- G-phase Al$_{12}$Mn, substitutional Si impurity at the Mn site (SiMn), substitution level 1/4: DFT-PBEsol mean density of states in a window of roughly ±0.4 eV centred on E$_F$ 0.399 states/eV per atom
- Ni$_4$Rh$_5$ (space group #139): DFT-HSE06 total magnetic moment per atom 1.06 μB per atom
- BiIn$_3$Cu$_4$ (space group #25): DFT-r2SCAN mean atomic volume 19.1 Å3/atom
- Mo$_2$Nb$_3$HfN$_6$ (space group #156), substitutional W impurity at the Mo site (WMo) (site 2 of 2), substitution level 1/8: DFT-r2SCAN mean density of states in a window of roughly ±0.4 eV centred on E$_F$ 0.380 states/eV per atom
- PdTi$_2$SiGe (space group #26): DFT (LDA) mean density of states in a window of roughly ±0.4 eV centred on E$_F$ 0.632 states/eV per atom, ΔE$_{mix}$ vs. P4/mbm Ti$_2$PdSi$_2$ and P4/mbm Ti$_2$PdGe$_2$ 2.710 meV/atom
- CuCoTi$_2$ (space group #225): EAM (force field) softest optical mode frequency at q = 0 (negative if unstable) 177.7 cm^-1
- AgPd$_2$Ca$_3$ (space group #123), neutral vacant Ca site (VCa) (13-fold site), supercell of 24 atoms: DFT-r2SCAN mean density of states in a window of roughly ±0.4 eV centred on E$_F$ 0.358 states/eV per atom
- SnNi$_8$As$_2$ (001) surface (space group #2), 6.0 Å thick: HSE12s mean density of states in a window of roughly ±0.2 eV centred on E$_F$ 0.495 states/eV per atom
- PtTa (110) surface (space group #63), 10.8 Å thick: DFT-r2SCAN workfunction 4.26 eV
- Zn$_3$Be$_2$Se$_5$ (space group #160), neutral vacant Se site (VSe) (site 4 of 5), supercell of 40 atoms: DFT-HSE06 mean radial shift ⟨Δr⟩ of the defect's first neighbours (negative if inward) 0.010 Å, maximum host-atom displacement Δr$_{max}$ 0.961 Å
- Bi$_2$AuSr (100) surface (space group #129), 9.5 Å thick: DFT-PBEsol mean density of states in a window of roughly ±0.2 eV centred on E$_F$ 0.491 states/eV per atom
- TiV3C2P2 (space group P3m1): DFT-HSE06 calculated bandgap 0.00 eV
- GaLa$_2$Te (001) surface (space group #63), 8.7 Å thick: DFT-r2SCAN surface energy γ 0.87 J/m2
- Ni$_3$Ti$_3$GeSi$_2$ (10$\bar{1}$0) surface (space group #189), 15.8 Å thick: MACE-MPA-0 (machine-learned potential) surface energy γ 2.60 J/m2
- ZnHgS$_2$ (11$\bar{2}$0) surface (space group #160), 5.9 Å thick: DFT (LDA) (remark: doubtful: it includes the strain energy of another functional's geometry) surface energy γ 0.55 J/m2
- Sr2CaWN4 (space group Pmn21), Ta substituting for W, 1 in 4: DFT-HSE06 calculated largest energy gap near the Fermi level 2.197 eV, calculated energy separation between the highest filled and lowest empty states 0.854 eV, net μ$_{spin}$ per cell 1 Bohr magnetons, max. atomic spin moment m$_s$ 0.490 Bohr magnetons
- CrScMgS$_4$ (space group #74), substitutional Ti impurity at the Sc site (TiSc), substitution level 1/4: PET-OMat-S (machine-learned potential) substitutional energy 1.46 eV
- Fe6Pt2PdNi (space group P4mm): r2SCAN+rVV10 mean density of states in a window of roughly ±0.4 eV centred on E$_F$ 0.644 states/eV per atom, degree of spin polarisation around E$_F$ -59.27 %, max. atomic spin moment m$_s$ 3.284 Bohr magnetons
- Mn$_2$BaGe$_2$ (100) surface (space group #139), 8.1 Å thick: PBEsol+DMFT maximum dynamically screened moment of a d shell in the paramagnetic state 2.888 Bohr magnetons, maximum short-time (τ = 0) d-shell moment 3.178 Bohr magnetons
- Nb$_2$Ta$_6$Ti (space group #164), substitutional Mn impurity at the Nb site (MnNb), substitution level 1/8: DFT-r2SCAN mean density of states in a window of roughly ±0.4 eV centred on E$_F$ 1.275 states/eV per atom
- Ru$_2$Sr$_3$LiO$_9$ (space group #147), neutral vacant Sr site (VSr) (site 1 of 2), supercell of 45 atoms: DFT-PBEsol mean density of states in a window of roughly ±0.4 eV centred on E$_F$ 0.525 states/eV per atom
- ZnCd$_3$SeTe$_3$ (space group #25), substitutional Bi impurity at the Te site (BiTe) (next to 3 Cd and 1 Zn), substitution level 1/12: DFT-r2SCAN calculated largest energy gap near the Fermi level 0.522 eV, calculated energy separation between the highest filled and lowest empty states 0.000 eV
- Ta$_3$GeSi$_5$ (space group #5): DFT-r2SCAN mean density of states in a window of roughly ±0.2 eV centred on E$_F$ 0.311 states/eV per atom
- FeRuLaSi$_2$ (space group #119): vdW-DF-cx mean density of states in a window of roughly ±0.2 eV centred on E$_F$ 0.587 states/eV per atom